{"formula": "amorphous multicomponent oxide with In, Ga and Zn cations in a mole ratio of 2:1:2", "case": "O atom (bonded to 1 In, 1 Ga and 2 Zn; 3.21 Å from the defect) at an O vacancy holding one H (charge +1; as H on metal; the missing O was bonded to 2 In and 1 Ga; nearest metals In at 2.0 Å, Ga at 2.0 Å, In at 2.1 Å, Ga at 3.2 Å and Zn at 3.6 Å)", "xc": "r2SCAN", "remark": "such values missed their lab check; a learned potential made the glass; includes a lasting rearrangement of the glass", "quadrupole coupling C_Q of ¹⁷O [MHz]": 2.43, "field-gradient asymmetry η": 0.65}
{"formula": "amorphous In-Zn oxide (In:Zn = 1:5)", "case": "O atom (bonded to 1 In and 3 Zn at 1.97 to 2.18 Å) (the higher in coupling of 2 such), defect-free, quenched sample 3", "xc": "LAK on r2SCAN geometries", "remark": "such values missed their lab check; a learned potential made the glass", "quadrupole coupling C_Q of ¹⁷O [MHz]": 1.60}
{"formula": "a-Ga2O3", "case": "O atom (bonded to 3 Ga; 3.29 Å from the defect) at an O vacancy holding one H (charge -1; as H on metal; the missing O was bonded to 3 Ga; nearest metals Ga at 1.4 Å, Ga at 1.7 Å, Ga at 2.1 Å, Ga at 3.1 Å and Ga at 3.5 Å)", "xc": "LAK on r2SCAN geometries", "remark": "such values missed their lab check; a learned potential made the glass; metals trap two of the electrons", "quadrupole coupling C_Q of ¹⁷O [MHz]": 4.77}
{"formula": "amorphous In-Ga mixed oxide with a molar In-to-Ga ratio of 1:5", "case": "O atom (bonded to 4 Ga; 3.03 Å from the defect) at an O vacancy (charge 0; the missing O was bonded to 3 Ga; nearest metals Ga at 1.4 Å, Ga at 1.7 Å, Ga at 2.8 Å, Ga at 3.1 Å and Ga at 3.3 Å)", "xc": "LAK on r2SCAN geometries", "remark": "such values missed their lab check; a learned potential made the glass; includes a lasting rearrangement of the glass; the sign means little, as η is near 1", "quadrupole coupling C_Q of ¹⁷O [MHz]": 2.60}
{"formula": "amorphous multicomponent oxide with In, Ga and Zn cations in a mole ratio of 3:1:2", "case": "O atom (bonded to 2 In and 1 Ga; 3.63 Å from the defect) at interstitial H (charge -1; as a hydroxyl; nearest metals In at 2.5 Å, In at 2.6 Å, Zn at 2.6 Å, Zn at 2.7 Å and Zn at 2.7 Å)", "xc": "HSE06 on r2SCAN geometries", "remark": "such values missed their lab check; a learned potential made the glass; metals trap two of the electrons, and in HSE06 such forms are almost never as stable as charge +1; includes a lasting rearrangement of the glass", "quadrupole coupling C_Q of ¹⁷O [MHz]": 5.25}
{"formula": "amorphous Ga-Zn oxide (Ga:Zn = 1:2)", "case": "O atom (bonded to 4 Zn at 1.94 to 2.08 Å), defect-free, quenched sample 3", "xc": "r2SCAN with semicore states", "remark": "such values missed their lab check; a learned potential made the glass", "quadrupole coupling C_Q of ¹⁷O [MHz]": 2.47}
{"formula": "amorphous Ga-Zn mixed oxide with a molar Ga-to-Zn ratio of 2:1", "case": "O atom (bonded to 2 Ga and 1 Zn; 2.88 Å from the defect) at an O vacancy (charge 0; the missing O was bonded to 2 Ga and 1 Zn; nearest metals Ga at 1.5 Å, Ga at 1.6 Å, Zn at 1.6 Å, Zn at 3.7 Å and Ga at 3.8 Å)", "xc": "LAK on r2SCAN geometries", "remark": "such values missed their lab check; a learned potential made the glass", "quadrupole coupling C_Q of ¹⁷O [MHz]": 5.64}
{"formula": "amorphous multicomponent oxide with In, Ga and Zn cations in a mole ratio of 2:1:3", "case": "O atom (bonded to 1 In, 1 Ga and 1 Zn; 3.79 Å from the defect) (the lower in coupling of 2 such) at interstitial H (charge +1; as a hydroxyl; nearest metals Zn at 2.5 Å, Zn at 2.5 Å, Zn at 2.6 Å, In at 2.7 Å and In at 3.2 Å)", "xc": "LAK on r2SCAN geometries", "remark": "such values missed their lab check; a learned potential made the glass; includes a lasting rearrangement of the glass", "quadrupole coupling C_Q of ¹⁷O [MHz]": 4.43}